Simulation summary

formula & symmetry & case & functional & principal ¹³C hyperfine value (smallest in size) [MHz] & principal ¹³C hyperfine value (middle in size) [MHz] & principal ¹³C hyperfine value (largest in size) [MHz] & core-polarization part of the isotropic ¹³C hyperfine coupling [MHz] \\
\hline
zincblende SiC & - & Ni$_{\mathrm{Si}}$ defect, 3C polytype, charge +1, spin 1/2, about C3v symmetry, nucleus: C with 4 Si at 1.89 Å, 4.78 Å from the atom with the most spin, mean of 3 alike & HSE06 hybrid DFT & 3.76 & 4.10 & 5.90 & -0.36 \\
C & Fd$\bar{3}$m, no. 227 & Na$_{\mathrm{C}}$ defect, charge -1, spin 1, about C2v symmetry, nucleus: C with 4 C at 1.52 to 1.55 Å, 2.24 Å from the atom with the most spin, mean of 2 alike & HSE06 hybrid DFT & 19.5 & 19.7 & 27.0 & -2.01 \\